Simulation summary

According to r2SCAN, Cm2O2S (P-3m1) has a d$_{NN}$(Cm–O) of 2.34 Å and a d$_{NN}$(Cm–S) of 2.94 Å.
According to r2SCAN+rVV10, CsPrTiS$_4$ (P2$_1$/m, #11) has a Ti–S nearest-neighbor distance of 2.22 Å, a Pr–S nearest-neighbor distance of 2.90 Å and a Cs–S nearest-neighbor distance of 3.45 Å.
According to r2SCAN, Sr$_8$Pd$_2$Au (C2/m, #12) has a Sr–Au nearest-neighbor distance of 3.05 Å and a Sr–Pd nearest-neighbor distance of 3.07 Å.
At the r2SCAN+rVV10 level, BaBS$_3$ (P1, #1) shows a B–S nearest-neighbor distance of 1.68 Å, a shortest S–S distance of 2.08 Å and a Ba–S nearest-neighbor distance of 3.14 Å.
At the r2SCAN+rVV10 level, TlLaSnCl6 (P-31c) shows a La–Cl nearest-neighbor distance of 2.80 Å, a Sn–Cl nearest-neighbor distance of 2.83 Å and a Tl–Cl nearest-neighbor distance of 3.17 Å.
At the r2SCAN+rVV10 level, K$_2$BiPuS$_4$ (P2/m, #10) shows a Pu–S nearest-neighbor distance of 2.81 Å, a Bi–S nearest-neighbor distance of 2.84 Å and a K–S nearest-neighbor distance of 3.17 Å.
At the r2SCAN+U level, Cu$_2$Te$_2$O$_5$Br$_2$ (P$\bar{4}$, #81) shows a Te–O nearest-neighbor distance of 1.88 Å, a Cu–O nearest-neighbor distance of 1.94 Å and a Cu–Br nearest-neighbor distance of 2.38 Å.
According to r2SCAN, SrCaSn6 (P-6m2) has a shortest Sn–Sn distance of 3.09 Å, a Ca–Sn nearest-neighbor distance of 3.45 Å and a Sr–Sn nearest-neighbor distance of 3.45 Å.
According to r2SCAN+rVV10, NaInSn$_2$Br$_8$ (P2/m, #10) has an In–Br nearest-neighbor distance of 2.67 Å, a Sn–Br nearest-neighbor distance of 2.84 Å and a Na–Br nearest-neighbor distance of 2.88 Å.
At the r2SCAN+U level, NiPt$_2$F$_8$ (C2/m, #12) shows a Pt–F nearest-neighbor distance of 1.95 Å and a Ni–F nearest-neighbor distance of 1.96 Å.
According to r2SCAN, Ag$_2$NiTi$_2$Se$_6$ (P$\bar{3}$1m, #162) has a Ni–Se nearest-neighbor distance of 2.53 Å, a Ti–Se nearest-neighbor distance of 2.58 Å and an Ag–Se nearest-neighbor distance of 2.83 Å.
At the r2SCAN level, PuLu4N5 (I4/mmm) shows a Lu–N nearest-neighbor distance of 2.32 Å and a Pu–N nearest-neighbor distance of 2.39 Å.
According to r2SCAN+rVV10, NH4SbCl6 (C2/c) has a N–H nearest-neighbor distance of 1.02 Å, a Sb–Cl nearest-neighbor distance of 2.38 Å and a H–Cl nearest-neighbor distance of 2.39 Å.
At the r2SCAN+U+rVV10 level, RbLiMnCl$_4$ (P2$_1$/m, #11) shows a Li–Cl nearest-neighbor distance of 2.24 Å, a Mn–Cl nearest-neighbor distance of 2.41 Å and a Rb–Cl nearest-neighbor distance of 3.12 Å.
According to r2SCAN, Cr$_4$ZnAlC$_2$ (P$\bar{6}$m2, #187) has a Cr–C nearest-neighbor distance of 1.97 Å, a Cr–Al nearest-neighbor distance of 2.67 Å and a Cr–Zn nearest-neighbor distance of 2.68 Å.
According to r2SCAN, VCrGaC (P$\bar{6}$m2, #187) has a Cr–C nearest-neighbor distance of 1.99 Å, a V–C nearest-neighbor distance of 2.01 Å, a Cr–Ga nearest-neighbor distance of 2.66 Å and a V–Ga nearest-neighbor distance of 2.69 Å.
According to r2SCAN+rVV10, C$_{10}$H$_{11}$Cl$_4$GaN$_2$ (Cmc2$_1$, #36) has a H–C nearest-neighbor distance of 1.08 Å, a N–H nearest-neighbor distance of 1.09 Å, a N–C nearest-neighbor distance of 1.34 Å and a Ga–Cl nearest-neighbor distance of 2.18 Å.
According to r2SCAN, Sc$_6$As$_2$SeS$_3$ (C2/m, #12) has a Sc–S nearest-neighbor distance of 2.58 Å, a Sc–As nearest-neighbor distance of 2.67 Å and a Sc–Se nearest-neighbor distance of 2.76 Å.
According to r2SCAN+rVV10, Rb$_3$Ce$_2$NpS$_6$ (C2/m, #12) has a Np–S nearest-neighbor distance of 2.84 Å, a Ce–S nearest-neighbor distance of 2.87 Å and a Rb–S nearest-neighbor distance of 3.33 Å.
At the r2SCAN+rVV10 level, Ba$_3$AsCl$_3$ (Pm$\bar{3}$m, #221) shows a Ba–As nearest-neighbor distance of 3.21 Å and a Ba–Cl nearest-neighbor distance of 3.21 Å.
At the r2SCAN level, YFe$_4$B (P6/mmm, #191) shows a Fe–B nearest-neighbor distance of 2.11 Å, a shortest Fe–Fe distance of 2.49 Å, an Y–B nearest-neighbor distance of 2.93 Å and an Y–Fe nearest-neighbor distance of 2.93 Å.
At the r2SCAN level, V$_3$Ni$_4$Si$_4$ (Immm, #71) shows a Ni–Si nearest-neighbor distance of 2.21 Å and a V–Si nearest-neighbor distance of 2.59 Å.
According to r2SCAN, Fe$_2$IrGa (P4/mmm, #123) has a shortest Fe–Fe distance of 2.60 Å and an Ir–Ga nearest-neighbor distance of 2.60 Å.
At the r2SCAN level, Ba$_3$BiZr$_2$O$_9$ (P$\bar{3}$m1, #164) shows a Zr–O nearest-neighbor distance of 2.08 Å, a Bi–O nearest-neighbor distance of 2.21 Å and a Ba–O nearest-neighbor distance of 3.00 Å.
According to r2SCAN, MoO(P$_2$O$_7$) (Pnma, #62) has a P–O nearest-neighbor distance of 1.45 Å and a Mo–O nearest-neighbor distance of 1.66 Å.
At the r2SCAN level, Y$_3$Pd$_8$Au (R3m, #160) shows a shortest Pd–Pd distance of 2.64 Å, an Y–Pd nearest-neighbor distance of 2.95 Å and a Pd–Au nearest-neighbor distance of 3.04 Å.
According to r2SCAN+U, Ag$_3$CrCl$_2$F$_6$ (C2/m, #12) has a Cr–F nearest-neighbor distance of 1.84 Å, an Ag–Cl nearest-neighbor distance of 2.44 Å and an Ag–F nearest-neighbor distance of 2.44 Å.
According to r2SCAN+rVV10, Rb3U2ZrSe6 (C2/m) has a Zr–Se nearest-neighbor distance of 2.79 Å, a U–Se nearest-neighbor distance of 2.93 Å and a Rb–Se nearest-neighbor distance of 3.36 Å.
At the r2SCAN level, Ba$_2$As$_6$O$_{11}$ (P1, #1) shows an As–O nearest-neighbor distance of 1.68 Å and a Ba–O nearest-neighbor distance of 2.71 Å.
According to r2SCAN, Hf$_2$NbSn (P4/mmm, #123) has a Hf–Nb nearest-neighbor distance of 2.97 Å and a Hf–Sn nearest-neighbor distance of 3.05 Å.
At the r2SCAN level, Ra$_2$NpAmO$_6$ (Fm$\bar{3}$m, #225) shows a Np–O nearest-neighbor distance of 2.15 Å, an Am–O nearest-neighbor distance of 2.30 Å and a Ra–O nearest-neighbor distance of 3.15 Å.
At the r2SCAN+U level, MoO$_2$Te (P$\bar{1}$, #2) shows a Mo–O nearest-neighbor distance of 2.15 Å and an O–Te nearest-neighbor distance of 2.27 Å.